DFT results

crystal; system; theory; remark; result
Ta solute at the Σ11 (332)/[11̄0] symmetrical tilt grain boundary of bcc Mo; one solute atom per 0.93 nm²; PBEsol; only its sign in r2SCAN was checked against measurements; solute-induced change in the work of separation per solute atom in the Rice-Wang model, lowest-energy site on either fracture surface (negative = embrittling) 0.11 eV
molybdenum impurity at the CSL Σ5 (210)[001] symmetric tilt boundary in fcc copper; one solute atom per 0.86 nm²; r2SCAN; only its sign was checked against measurements; "Rice-Wang embrittlement energy per solute atom, signed negative for embrittlers and positive for cohesion enhancers, solute not redistributed after cleavage 0.78 eV; ΔW_sep (solute at its as-cleaved surface site) 0.15 J/m²"
hcp-Ru STGB (101̄1)[12̄10] with Zn solute; one solute atom per 0.66 nm²; PBEsol; only its sign in r2SCAN was checked against measurements; solute-induced change in the work of separation per solute atom in the Rice-Wang model, lowest-energy site on either fracture surface (negative = embrittling) -1.00 eV